Computed values

amorphous In-Ga oxide (In:Ga = 1:2), O atom (bonded to 3 Ga; 3.02 Å from the defect) at interstitial H (charge -1; as H on metal; nearest metals Ga at 1.7 Å, In at 1.9 Å, In at 2.4 Å, Ga at 2.9 Å and Ga at 3.4 Å) by DFT (r2SCAN) (remark: not checked against measurements; a learned potential made the glass; usually not the lowest form at this charge; without the cell's charged background, about 0.2 eV higher per unit of positive charge; with the core hole its sign may differ) → O 1s binding energy shift without final-state effects, relative to the O average in the defect-free film -0.09 eV, initial-state O 1s core-level binding energy shift relative to the same atom in the defect-free structure -0.28 eV
amorphous In-Zn oxide (In:Zn = 5:1), O atom (neighbours Zn at 1.95 Å (which has 3 O), In at 2.08 Å (5 O), In at 2.11 Å (6 O), In at 2.34 Å (6 O); 2.98 Å from the defect) at interstitial H (charge -1; as H on metal; nearest metals Zn at 1.7 Å, In at 2.2 Å, In at 2.4 Å, Zn at 3.1 Å and In at 3.1 Å) by DFT (r2SCAN) (remark: not checked against measurements; a learned potential made the glass; usually not the lowest form at this charge; includes a lasting rearrangement of the glass; without the cell's charged background, about 0.2 eV higher per unit of positive charge; with the core hole its sign may differ) → O 1s binding energy shift without final-state effects, relative to the O average in the defect-free film 0.35 eV, initial-state O 1s core-level binding energy shift relative to the same atom in the defect-free structure 0.34 eV
a-In-Ga-O (cation ratio In:Ga = 1:5), O atom (bonded to 3 In and 1 Ga; 3.07 Å from the defect) at an O vacancy holding two H (charge 0; as two H on metals; the missing O was bonded to 3 Ga; nearest metals Ga at 2.0 Å, Ga at 2.1 Å, Ga at 2.5 Å, Ga at 3.4 Å and In at 3.5 Å) by DFT (r2SCAN) (remark: not checked against measurements; a learned potential made the glass; with the core hole its sign may differ) → O 1s binding energy shift without final-state effects, relative to the O average in the defect-free film 0.73 eV, initial-state O 1s core-level binding energy shift relative to the same atom in the defect-free structure -0.21 eV
amorphous In-Ga-Zn-O (In:Ga:Zn = 1:3:6), O atom (bonded to 1 In, 1 Ga and 2 Zn; 3.46 Å from the defect) at an O vacancy with one H 4.0 Å away (charge -1; as H on metal; the missing O was bonded to 2 Ga and 2 Zn; the metals nearest to the vacant site are Ga at 1.3 Å, Zn at 1.8 Å, Zn at 2.0 Å, Zn at 3.1 Å and Ga at 3.6 Å) by DFT (r2SCAN) (remark: not checked against measurements; a learned potential made the glass; metals trap two of the electrons, and in HSE06 such forms are almost never as stable as charge +1; includes a lasting rearrangement of the glass; without the cell's charged background, about 0.2 eV higher per unit of positive charge; with the core hole its sign may differ) → O 1s binding energy shift without final-state effects, relative to the O average in the defect-free film 0.24 eV, initial-state O 1s core-level binding energy shift relative to the same atom in the defect-free structure -0.08 eV
amorphous In-Ga-Zn-O (In:Ga:Zn = 1:4:1), O atom (bonded to 3 Ga; 1.67 Å from the defect) at interstitial H (charge -1; as a hydroxyl; nearest metals Ga at 2.3 Å, Ga at 2.4 Å, Ga at 2.6 Å, Ga at 2.7 Å and Ga at 2.8 Å) by DFT (r2SCAN) (remark: not checked against measurements; a learned potential made the glass; metals trap two of the electrons, and in HSE06 such forms are almost never as stable as charge +1; includes a lasting rearrangement of the glass; without the cell's charged background, about 0.2 eV higher per unit of positive charge; with the core hole its sign may differ) → O 1s binding energy shift without final-state effects, relative to the O average in the defect-free film 0.24 eV, initial-state O 1s core-level binding energy shift relative to the same atom in the defect-free structure 0.25 eV
amorphous In-Ga-Zn-O (In:Ga:Zn = 10:1:1), O atom (bonded to 4 In; 3.26 Å from the defect) at interstitial H (charge +1; as a hydroxyl; nearest metals In at 2.5 Å, In at 2.6 Å, In at 2.6 Å, In at 2.8 Å and In at 3.1 Å) by DFT (r2SCAN) (remark: not checked against measurements; a learned potential made the glass; includes a lasting rearrangement of the glass; without the cell's charged background, about 0.2 eV higher per unit of positive charge; with the core hole its sign may differ) → O 1s binding energy shift without final-state effects, relative to the O average in the defect-free film -0.29 eV, initial-state O 1s core-level binding energy shift relative to the same atom in the defect-free structure 0.13 eV
a-Ga-Zn-O (cation ratio Ga:Zn = 2:1), O atom (bonded to 2 Ga and 1 Zn; 3.07 Å from the defect) at interstitial H (charge -1; as a hydroxyl; nearest metals Ga at 2.3 Å, Zn at 2.4 Å, Ga at 2.5 Å, Ga at 2.5 Å and Zn at 2.7 Å) by DFT (r2SCAN) (remark: not checked against measurements; a learned potential made the glass; metals trap two of the electrons; includes a lasting rearrangement of the glass; without the cell's charged background, about 0.2 eV higher per unit of positive charge; with the core hole its sign may differ) → O 1s binding energy shift without final-state effects, relative to the O average in the defect-free film -0.12 eV, initial-state O 1s core-level binding energy shift relative to the same atom in the defect-free structure 0.51 eV
amorphous In-Ga-Zn-O (In:Ga:Zn = 1:1:2), O atom (bonded to 3 In and 1 Zn; to 3 In without the defect; 3.89 Å from the defect) at interstitial H (charge -1; as a hydroxyl; nearest metals Ga at 2.3 Å, Ga at 2.4 Å, In at 2.8 Å, In at 2.8 Å and Zn at 2.9 Å) by DFT (r2SCAN) (remark: not checked against measurements; a learned potential made the glass; it may ionize in a larger cell; metals trap two of the electrons, and in HSE06 such forms are almost never as stable as charge +1; includes a lasting rearrangement of the glass; without the cell's charged background, about 0.2 eV higher per unit of positive charge; with the core hole its sign may differ) → O 1s binding energy shift without final-state effects, relative to the O average in the defect-free film 0.39 eV, initial-state O 1s core-level binding energy shift relative to the same atom in the defect-free structure 0.49 eV